DFT results

formula; space group; system; theory; remark; result
(11-20) BaIrGeO₆ surface; P312, #149; 7.7 Å film; r²SCAN; "not the ground state; doubtful"; surface energy 0.74 J/m²
(001) intermetallic MnAu₅Cu₆ surface; Immm, #71; 5.9 Å film; HSE; doubtful; spin polarisation near the Fermi level 11.35 %
TiMoSe3Te; P3m1; -; r2SCAN+rVV10; -; "lattice constant a 3.456 Å; lattice constant c 13.11 Å"
LaH₂Br; C2/m, #12; -; r2SCAN+D4; -; calculated band gap 2.68 eV
Ta4AuC2As; P-6m2; (11-20) surface, 4.8 Å film; r²SCAN; -; "mean distance to the nearest neighbour 2.246 Å; distance between the film's outermost nuclei 4.037 Å; shortest distance between two atoms 2.062 Å"
MnSb₂S₄; P-1, #2; chlorine dopant on a sulfur site (site 2 of 4), 1 in 16; TM; "not the ground state; doubtful: it includes the strain energy of another functional's geometry"; substitution energy 0.41 eV
Sr3SSe2; Immm; (010) surface, 6.1 Å film; rSCAN; -; ionization energy 4.80 eV
hafnium nickel platinum silicide Hf₄NiPtSi₆; Fmm2, #42; -; r2SCAN+rVV10; -; density of states within about 0.4 eV of the Fermi level 0.270 states/eV per atom